Simulation summary

1. monoclinic Ga₈Te₅Se₃ (Pm), Pm chemical order, 53% hetero-pairs: LDA (remark: doubtful: it includes the strain energy of another functional's geometry) E − E(Pm order, 36% unlike pairs) -6.660 meV atom⁻¹